compound  space group  theory  remark  ΔH$_{mix}$ relative to LiLuPtGe (F$\bar{4}$3m) and LiYPtGe (F$\bar{4}$3m) [meV atom⁻¹]
tetragonal Li$_{2}$YLuPt$_{2}$Ge$_{2}$  P$\bar{4}$m2  vdW-DF2  doubtful: it includes the strain energy of another functional's geometry  -0.297
Li4YLu3Pt4Ge4  P-43m  ωB97X  doubtful: it includes the strain energy of another functional's geometry  0.425